DFT results

Calculations on HfNbS$_4$ in C2/m, No. 12 with r2SCAN+rVV10 yield an interband ε$_2$ at 0.5 eV of 3.0, an interband ε$_2$ at 0.75 eV of 1.4, an interband ε$_2$ at 1 eV of 1.1, an interband ε$_2$ at 1.25 eV of 1.8, an interband ε$_2$ at 1.5 eV of 4.7 and an interband ε$_2$ at 2 eV of 8.6.